Simulation summary

[scalar-relativistic r²SCAN] isolated F⁰–Rb⁰ atom pair, in the lowest electronic state located: energy separation of the two lowest-lying electronic configurations found at an internuclear distance of 0.3 Å = 0.90 eV, energy separation of the two lowest-lying electronic configurations found at an internuclear distance of 0.35 Å = 0.05 eV, energy separation of the two lowest-lying electronic configurations found at an internuclear distance of 0.4 Å = 0.83 eV
[scalar-relativistic r²SCAN] an isolated pair of neutral Ca and Re atoms, lowest electronic state found: energy separation of the two lowest-lying electronic configurations found at an internuclear distance of 2.2 Å = 0.58 eV, energy separation of the two lowest-lying electronic configurations found at an internuclear distance of 2.4 Å = 0.41 eV